Calculated properties

formula, space group, system, functional, remark, result
CuSb2, Pnnm, -, r²SCAN+SOC, -, atomic volume 23.1 A^3/atom
Sc4InAl, P-6m2, +1.5% shear strain between [0001] and [1-100], r2SCAN meta-GGA, without LO-TO splitting, highest Γ-point phonon frequency 286 cm^-1
Ta5Rh2, I4/mmm, -, r2SCAN meta-GGA, -, lowest q = 0 optical phonon frequency ν_opt (minus sign if imaginary) 62.41 cm^-1
N2S3O2, C2/c, external pressure of 8 GPa, r²SCAN+D3(BJ)-ATM, -, calculated energy band gap 1.09 eV